Calculated properties

When In2PI [P3m1] is calculated with PBE+D3(BJ), the lattice constant a is 4.091 Å, the lattice constant c is 23.74 Å, the density is 5.610 g/cm³, the mean distance to the nearest neighbour is 2.861 Å, the shortest distance from I to its first shell of neighbours is 3.070 Å and the longest distance from I to its first shell of neighbours is 3.169 Å.